DFT results

α-cristobalite SiO2(101) with 4.9 Cl per nm², (dimethylamino)trimethylsilane adsorbed, 1.63 nm² cell by transition-state theory on HSE06-D3(BJ)//r2SCAN+rVV10 (remark: not checked against measurements) -> lg(k_des/s⁻¹), molecular desorption, T = 150 °C 12.1, lg(k_des/s⁻¹), molecular desorption, T = 250 °C 12.9
SiCl4/GaAs(110), clean surface, associative (non-dissociative) adsorption at 0.74 nm⁻² by RPA+rSE@PBEsol//r2SCAN+rVV10 (remark: not checked against measurements; at best metastable, as a reacted form is lower in r2SCAN+rVV10) -> binding energy to the surface (negative if bound) -0.47 eV